| crystal | space group | method | result |
|---|---|---|---|
| Ba3Cr2PuO9 | P-3m1 | r²SCAN+U | electrons per atom (filled shells, Ba 5p) 5.9; band centre from the valence band top (filled shells, Ba 5p) -11.08 eV; electrons per atom (filled shells, Cr 3d) 4.1; band centre from the valence band top (filled shells, Cr 3d) -2.36 eV; electrons per atom (filled shells, Pu 6d) 1.8; band centre from the valence band top (filled shells, Pu 6d) -4.22 eV |
| NdScSb | I4/mmm | r²SCAN+rVV10 | states at the Fermi level per eV per atom of its element (Nd 5d) 0.90; states at the Fermi level per eV per atom of its element (Sc 3d) 1.43; states at the Fermi level per eV per atom of its element (Sb 5s) 0.008; states at the Fermi level per eV per atom of its element (Sb 5p) 0.087 |
| CaMnFeAs2 | I-4m2 | r2SCAN meta-GGA | magnetic moment 0.00 μB per atom |
| C11H15LaO10 | P-1 | r²SCAN+rVV10 shifted to the HSE06 gap | refractive index at 589 nm (at 23° from a) 1.59; refractive index at 589 nm (at 34° from c) 1.76; refractive index at 589 nm (at 41° from b) 1.79 |